Computed values

Formula  Space group  Case  Method  Remark  Result
one Ru atom on a free-standing trigonal-prismatic (1H) NbS<sub>2</sub> monolayer missing one S atom from its upper face  -  -  r²SCAN+rVV10 on rev-vdW-DF2 geometries  this method missed its lab check; noisy, as this method makes the sheet falsely magnetic  binding energy at the most stable site, relative to the free atom (positive = bound) 5.30 eV; E<sub>TS</sub> − E<sub>free</sub> atom for penetration through the sheet -3.22 eV; relative energy of the deepest site (zero: adatom on pristine sheet) -0.77 eV; energy relative to an adatom on the pristine sheet at the transition state for passing through 1.31 eV
Rh single atom on freestanding graphene with a one-hexagon pore whose 6 edge atoms are singly passivated by F  -  -  HSE06+rVV10 on r²SCAN+rVV10 geometries  the same calculation in r2SCAN+rVV10 missed its lab check; a lower state that displaces an atom of the sheet isn't counted  binding energy at the most stable site, relative to the free atom (positive = bound) 1.65 eV; relative energy of the deepest site (zero: adatom on pristine sheet) -0.38 eV
one Zn atom on free-standing monolayer h-BN with a single N vacancy  -  -  RPBE on r²SCAN+rVV10 geometries  the same calculation in r2SCAN+rVV10 missed its lab check  binding energy at the most stable site, relative to the free atom (positive = bound) 0.03 eV; E<sub>TS</sub> − E<sub>free</sub> atom for penetration through the sheet 3.68 eV; relative energy of the deepest site (zero: adatom on pristine sheet) -0.13 eV; energy relative to an adatom on the pristine sheet at the transition state for passing through 3.58 eV
single antimony adatom on suspended monolayer HfS<sub>2</sub> (1T polytype) without defects  -  -  r²SCAN+rVV10  this method missed its lab check; may not be converged  binding energy at the most stable site, relative to the free atom (positive = bound) 0.47 eV; E<sub>TS</sub> − E<sub>free</sub> atom for penetration through the sheet 3.32 eV; E<sub>f</sub> at the lowest-energy site (μ_Sb = bulk Sb) 2.32 eV; energy of the penetration transition state referenced to bulk Sb 6.11 eV
Al adatom on free-standing bicrystalline graphene with a pentagon-heptagon tilt boundary, θ = 21.8°  -  -  HSE06+rVV10 on r²SCAN+rVV10 geometries  the same calculation in r2SCAN+rVV10 missed its lab check  binding energy at the most stable site, relative to the free atom (positive = bound) 1.95 eV; E<sub>TS</sub> − E<sub>free</sub> atom for penetration through the sheet 3.69 eV; relative energy of the deepest site (zero: adatom on pristine sheet) -0.81 eV; energy relative to an adatom on the pristine sheet at the transition state for passing through 4.82 eV
one Nb atom on a defect-free, freestanding hexagonal SiO<sub>2</sub> bilayer  -  -  HSE06+rVV10 on r²SCAN+rVV10 geometries  the same calculation in r2SCAN+rVV10 missed its lab check  binding energy at the most stable site, relative to the free atom (positive = bound) 1.05 eV; E<sub>TS</sub> − E<sub>free</sub> atom for penetration through the sheet 0.26 eV
one Fe atom on a free-standing trigonal-prismatic (1H) WSe<sub>2</sub> monolayer missing one Se atom from its upper face  -  -  rev-vdW-DF2 on r²SCAN+rVV10 geometries  the same calculation in r2SCAN+rVV10 missed its lab check  binding energy at the most stable site, relative to the free atom (positive = bound) 3.69 eV; E<sub>TS</sub> − E<sub>free</sub> atom for penetration through the sheet -0.92 eV; relative energy of the deepest site (zero: adatom on pristine sheet) -2.16 eV; energy relative to an adatom on the pristine sheet at the transition state for passing through 0.62 eV
one lithium atom on an unsupported 1H-WS<sub>2</sub> monolayer with two neighbouring sulfur vacancies on the upper side  -  -  RPBE on r²SCAN+rVV10 geometries  the same calculation in r2SCAN+rVV10 missed its lab check  binding energy at the most stable site, relative to the free atom (positive = bound) 2.08 eV; E<sub>TS</sub> − E<sub>free</sub> atom for penetration through the sheet 3.16 eV; relative energy of the deepest site (zero: adatom on pristine sheet) -1.14 eV; energy relative to an adatom on the pristine sheet at the transition state for passing through 4.11 eV
NiSi  Pnma  substitutional Pt-Pt pair on Ni sites, MnP prototype, 96-site cell, d<sub>pair</sub> = 2.82 Å, d<sub>sites</sub> = 2.69 Å, 2 host atoms neighboring both defects  PBEsol on rescaled r²SCAN geometries  not checked against measurements  pair binding energy (positive when binding is favorable) -0.031 eV
Cs single atom on freestanding graphene with a one-hexagon pore whose 6 edge atoms are singly passivated by H  -  -  r²SCAN+rVV10  this method missed its lab check  binding energy at the most stable site, relative to the free atom (positive = bound) 1.67 eV; E<sub>TS</sub> − E<sub>free</sub> atom for penetration through the sheet 1.75 eV; E<sub>f</sub> at the lowest-energy site (μ_Cs = bulk Cs) -0.89 eV; energy of the penetration transition state referenced to bulk Cs 2.53 eV; relative energy of the deepest site (zero: adatom on pristine sheet) 0.08 eV; energy relative to an adatom on the pristine sheet at the transition state for passing through 3.50 eV
one Re atom on free-standing pristine graphene  -  -  r²SCAN+rVV10  this method missed its lab check; a second code binds it more weakly  binding energy at the most stable site, relative to the free atom (positive = bound) 0.16 eV; E<sub>TS</sub> − E<sub>free</sub> atom for penetration through the sheet 5.54 eV
one In atom on a free-standing trigonal-prismatic (1H) MoTe<sub>2</sub> monolayer lacking one Te atom in the upper face and the Te atom directly beneath it  -  -  r²SCAN+rVV10  this method missed its lab check  binding energy at the most stable site, relative to the free atom (positive = bound) 2.56 eV; E<sub>f</sub> at the lowest-energy site (μ_In = bulk In) 0.09 eV; relative energy of the deepest site (zero: adatom on pristine sheet) -1.29 eV
single Ir adatom on suspended single-layer 1H-MoS<sub>2</sub> in which one vertical S pair is replaced by O  -  -  HSE06+rVV10 on r²SCAN+rVV10 geometries  the same calculation in r2SCAN+rVV10 missed its lab check; a site away from the opening is lower  binding energy at the most stable site, relative to the free atom (positive = bound) 2.46 eV; relative energy of the deepest site (zero: adatom on pristine sheet) 0.57 eV
Ir  Fm-3m  Al_Ir-H_i pair, supercell with 108 lattice sites  RPBE on rescaled r²SCAN geometries  not checked against measurements  maximum binding energy among the configurations examined (attraction positive) 0.058 eV
Cu  Fm-3m  interstitial-substitutional O-S pair (S on the Cu site), supercell with 108 lattice sites  RPBE on rescaled r²SCAN geometries  not checked against measurements  maximum binding energy among the configurations examined (attraction positive) 0.253 eV
one Zr atom on suspended graphene with a hexa-vacancy comprising one hexagonal ring  -  -  rev-vdW-DF2 on r²SCAN+rVV10 geometries  the same calculation in r2SCAN+rVV10 missed its lab check  binding energy at the most stable site, relative to the free atom (positive = bound) 11.14 eV; relative energy of the deepest site (zero: adatom on pristine sheet) -8.99 eV